First-principles data

La2NiZnO6 [R-3] / r2SCAN / ΔHf -2.59 eV per atom